La₂PdSn (#123) was studied in HSE06 (remark: doubtful: it includes the strain energy of another functional's geometry), where its energy of mixing from Pd3Sn and La3Sn in the Pm-3m structure equals -196.6 meV/atom.